According to PET-MAD-S 1.6 (machine-learned potential), the (100) surface of Sc3Sb2Te (space group C2/m, monoclinic) (14.5 Å thick film) has a surface energy per unit area of 0.49 J m⁻².
According to PET-OMat-S+D3(BJ) (machine-learned potential), the (010) surface of SrVO3 (space group P21/m) (5.9 Å film) has a surface energy per unit area of 0.88 J m⁻².